{"compound": "(001) Hf7ZrO16 surface", "space_group": "P1, triclinic", "system": "outermost layer 2 O, subsurface 2 O and HfZr, from the bulk band edges", "method": "HSE", "ionization potential [eV]": 8.75}
{"compound": "(0001) tripotassium sodium disulfate surface", "space_group": "P-3m1, trigonal", "system": "outermost layer a half-occupied layer of Na, subsurface K, from the bulk band edges", "method": "HSE", "ionization potential [eV]": 5.60}
{"compound": "(100) B1 manganese monoxide surface", "system": "outermost layer MnO, subsurface MnO, from the bulk band edges", "method": "HSE", "ionization potential [eV]": 4.71}
{"compound": "Ho3GaO6", "space_group": "Cmc21", "system": "(100) surface, ending in half a plane of O over Ho, half a plane of O and HoGaO2, from the bulk band edges", "method": "HSE", "remark": "4f levels left out", "ionization potential [eV]": 6.66}